Calculations on cyclo[C(CHC)CCCHCH]* on Ru(10-15) with rev-vdW-DF2 yield a shortest bond from adsorbate C to surface Ru of 2.02 Å and a longest C-C bond length within the adsorbate of 1.49 Å.